According to r2SCAN, an O atom (bonded to 2 In and 1 Ga; 3.30 Å from the defect) at an O vacancy (charge 0; the missing O was bonded to 1 In, 2 Ga and 1 Zn; nearest metals Ga at 1.5 Å, Zn at 1.7 Å, Ga at 2.4 Å, In at 2.5 Å and In at 3.5 Å) in amorphous InGaZnO4 quenched at 270 K/ps (remark: not checked against measurements; a learned potential made the glass; with the core hole its sign may differ) has an initial-state O 1s core-level binding energy shift relative to the O average in the defect-free film of -0.01 eV and an initial-state oxygen 1s core-electron binding energy minus that of the same atom without the defect of 0.06 eV.
At the r2SCAN level, an O atom (bonded to 1 Ga and 2 Zn; 2.96 Å from the defect) at an O vacancy holding one H (charge +1; as H on metal; the missing O was bonded to 1 Ga and 3 Zn; nearest metals Zn at 1.7 Å, Zn at 1.9 Å, Zn at 2.2 Å, Ga at 2.9 Å and Zn at 2.9 Å) in a-InGaZnO (In:Ga:Zn = 1:3:6) (remark: not checked against measurements; a learned potential made the glass; without the cell's charged background, about 0.2 eV higher per unit of positive charge; with the core hole its sign may differ) shows an initial-state O 1s core-level binding energy shift relative to the O average in the defect-free film of -0.09 eV and an initial-state oxygen 1s core-electron binding energy minus that of the same atom without the defect of -0.01 eV.
According to r2SCAN, an O atom (bonded to 4 Zn; 3.96 Å from the defect) at interstitial H (charge +1; as a hydroxyl; nearest metals Zn at 2.2 Å, Zn at 2.6 Å, In at 2.6 Å, In at 2.7 Å and In at 2.8 Å) in a-InGaZnO (In:Ga:Zn = 4:2:3) (remark: not checked against measurements; a learned potential made the glass; without the cell's charged background, about 0.2 eV higher per unit of positive charge; with the core hole its sign may differ) has an initial-state O 1s core-level binding energy shift relative to the O average in the defect-free film of 0.28 eV and an initial-state oxygen 1s core-electron binding energy minus that of the same atom without the defect of 0.12 eV.